Calculated properties

| formula | symmetry | case | method | surface energy σ [J/m^2] |
|---|---|---|---|---|
| Nb₂CrMn(110) | Fm-3m | 8.6 Å film | PET-OMat-S (machine-learned potential) | 2.42 |